{"formula": "(0001)-oriented α-Al2O3 with a hydroxylated surface (15.3 bridging OH sites/nm²)", "case": "band of the bend of CH bonded to two C (mixed with the skeletal bend at CH bonded to two C and Hf; the 4th highest in wavenumber of 7 such; one mode per cell) at the reacting site after the step O-H* + Hf(MeCp)2Me(OMe) → O-Hf(MeCp)2(OMe)* + CH4, 1.4 nm² surface cell", "xc": "r2SCAN+rVV10", "remark": "not checked against measurements; the product may have lower forms", "infrared band strength per cell for out-of-plane polarisation [km/mol]": 0.1}
{"formula": "(101) surface of α-cristobalite SiO2 with 4.9 NH2 groups per nm²", "case": "band of the C-H stretch of CH2 bonded to C and N (mixed with the antisymmetric C-H stretch of CH3 bonded to C; the higher in wavenumber of 2 such; one mode per cell) at the reacting site after the step N-H* + Hf(NEtMe)4 → N-Hf(NEtMe)3* + HNEtMe, 1.6 nm² surface cell", "xc": "DFT (PBEsol)", "remark": "not checked against measurements; one of several forms of this termination; the product may have lower forms; rough, from few k-points", "infrared intensity per cell, sum of the two in-plane polarizations [km/mol]": 33}
{"formula": "clean Si0.5Ge0.5(001)-2×1", "case": "band of the bend of SiH bonded to two Ge and Si (2 modes per cell) at the reacting site after the step GeH4(g) → GeH3* + H* (at the two atoms of one dimer (bare Si and bare Si)), 2.5 nm² surface cell", "xc": "rev-vdW-DF2", "remark": "not checked against measurements; the product may have lower forms", "infrared band strength per cell for out-of-plane polarisation [km/mol]": 0.6}
{"formula": "hydroxylated monoclinic HfO2(-111), with 2.3 terminal OH and 2.3 bridging OH per nm²", "case": "band of the torsion of OH bonded to Hf (mixed with the Hf-O stretch of OH bonded to Hf; one mode per cell) at the reacting site before the step O-H* + SiMe2(NMe2)2 → O-SiMe2(NMe2)* + HNMe2, 1.3 nm² cell", "xc": "DFT (PBEsol)", "remark": "not checked against measurements; rough, from few k-points", "infrared intensity per cell, sum of the two in-plane polarizations [km/mol]": 45}
{"formula": "otherwise H-covered Si(001)-2×1", "case": "band of the Ge-H stretch of GeH bonded to three Si (one mode per cell) at the reacting site after the step Cl* + H* → HCl(g) (with one atom from each of two neighbouring top atoms that aren't dimerised (SiH-Cl and GeH-H); each site atom also has an outer H), 2.4 nm² cell", "xc": "DFT (PBEsol)", "remark": "not checked against measurements; the product may have lower forms; rough, from few k-points", "infrared intensity per cell, sum of the two in-plane polarizations [km/mol]": 40}
{"formula": "β-Si3N4(0001) with NH2 and NH coverages of 6.0 and 6.0 nm⁻²", "case": "band of the rock of CH3 bonded to C (the lower in wavenumber of 2 such; 2 modes per cell) at the reacting site after the step N-H* + Hf(MeCp)2Me(OMe) → N-Hf(MeCp)2(OMe)* + CH4, 1.5 nm² surface cell", "xc": "r2SCAN+rVV10", "remark": "not checked against measurements; the product may have lower forms", "infrared band strength per cell for out-of-plane polarisation [km/mol]": 0.7}
{"formula": "AlN(10-10) slab with a single H adsorbed on every top-layer N and a single OH on every top-layer Al", "case": "band of the N-H stretch of weakly hydrogen-bonded NH bonded to three Al (6 modes per cell), 0.9 nm² surface cell", "xc": "DFT (PBEsol)", "remark": "not checked against measurements", "infrared band strength per cell for out-of-plane polarisation [km/mol]": 130}
{"formula": "Ge(100)-(2×1) with coadsorbed OH and H (one pair per dimer, all OH along one edge of the dimer row)", "case": "band of the C-H stretch of CH2 bonded to C and N (mixed with the symmetric C-H stretch of CH3 bonded to N; the lower in wavenumber of 2 such; one mode per cell) at the reacting site after the step O-H* + Hf(NEtMe)4 → O-Hf(NEtMe)3* + HNEtMe, 1.3 nm² surface cell", "xc": "rev-vdW-DF2", "remark": "not checked against measurements; the product may have lower forms", "infrared band strength per cell for out-of-plane polarisation [km/mol]": 1.0}
{"formula": "bare Ru(0001) surface", "case": "band of the in-plane vibration of H bonded to three Ru (the higher in wavenumber of 2 such; one mode per cell) at the reacting site after the step H2O → OH* + H* (H2O dissociates at a bond to H), 1.0 nm² surface cell", "xc": "DFT (PBEsol)", "remark": "not checked against measurements; the product may have lower forms", "infrared band strength per cell for out-of-plane polarisation [km/mol]": 0.0}